amorphous Al2O3 on amorphous InGa3Zn2O8, interstitial H (charge +1; 1.6 Å into the amorphous InGa3Zn2O8 from the interface; nearest its centre are H at 0.0 Å, O at 1.0 Å and O at 1.6 Å) in a stack | PBEsol on HSE06 geometries (remark: atoms' shifts narrowly missed their lab check; one small model of the interface) | initial-state O 1s core-electron binding energy shift (ΔCEBE) induced by the defect on one atom lying 3.3 Å from its centre, the higher in value of 2 classes at that radius 0.12 eV | change in Ga 2p binding energy on introducing the defect (initial-state model, single atom, lower in value of 2 kinds of site 3.4 Å from the defect centre) 0.14 eV | initial-state Ga 2p core-electron binding energy shift (ΔCEBE) induced by the defect on one atom lying 3.4 Å from its centre, the higher in value of 2 classes at that radius 0.40 eV | initial-state shift in the 1s binding energy of one oxygen atom caused by the defect centered 3.4 Å away 0.19 eV
amorphous Al2O3 capacitor with TiN(001) electrodes, O vacancy (2.2 Å into the amorphous Al2O3 from the electrode's outer plane; nearest its centre are Al at 1.6 Å, Al at 1.9 Å and Al at 2.0 Å) in a stack | PBEsol on r²SCAN geometries (remark: atoms' shifts narrowly missed their lab check; one small model of the interface; the stack has a lower, rebuilt form) | initial-state shift in the 1s binding energy of one oxygen atom caused by the defect centered 3.1 Å away -0.03 eV | average initial-state N 1s BE shift due to the defect for 2 atoms 3.2 Å from its center 0.01 eV | initial-state shift in the 2p binding energy of one aluminum atom caused by the defect centered 3.2 Å away 0.03 eV | initial-state shift in the 1s binding energy of one oxygen atom caused by the defect centered 3.3 Å away -0.20 eV
all-amorphous ZrO2-on-Al2O3 stack, O vacancy (charge +1; spin moment 1 μB; 0.5 Å into the amorphous Al2O3 from the interface; nearest its centre are Al at 1.8 Å, Zr at 2.0 Å and O at 2.1 Å) in a stack | PBEsol on HSE06 geometries (remark: atoms' shifts narrowly missed their lab check; one small model of the interface) | average initial-state O 1s BE shift due to the defect for 2 atoms 2.9 Å from its center -0.15 eV | initial-state shift in the 1s binding energy of one oxygen atom caused by the defect centered 3.0 Å away 0.14 eV | initial-state shift in the 1s binding energy of one oxygen atom caused by the defect centered 3.1 Å away 0.15 eV | initial-state O 1s BE shift due to the defect for the atom with the 3rd highest of 3 distinct values 3.3 Å from its center -0.28 eV | initial-state O 1s BE shift due to the defect for the atom with the 2nd highest of 3 distinct values 3.3 Å from its center 0.10 eV | initial-state contribution to the defect-induced O 1s binding-energy shift ΔE_B of an individual atom 3.3 Å from the defect center (algebraically largest of 3 distinct shifts at that distance) 0.19 eV
m-HfO2(010) between Pt(111) electrodes, interstitial O (1.9 Å into the monoclinic HfO2(010) from the electrode's outer plane; nearest its centre are O at 0.0 Å, Pt at 2.0 Å and Hf at 2.1 Å) in a stack | PBEsol on r²SCAN geometries (remark: atoms' shifts narrowly missed their lab check; one small model of the interface) | change in O 1s binding energy on introducing the defect (initial-state model, single atom, lower in value of 2 kinds of site 2.8 Å from the defect centre) -0.21 eV | initial-state O 1s core-electron binding energy shift (ΔCEBE) induced by the defect on one atom lying 2.8 Å from its centre, the higher in value of 2 classes at that radius -0.13 eV | initial-state shift in the 4f binding energy of one platinum atom caused by the defect centered 3.2 Å away -0.14 eV | initial-state shift in the 4f binding energy of one hafnium atom caused by the defect centered 3.3 Å away -0.02 eV | initial-state shift in the 4f binding energy of one platinum atom caused by the defect centered 3.3 Å away -0.07 eV | initial-state shift in the 1s binding energy of one oxygen atom caused by the defect centered 3.3 Å away -0.13 eV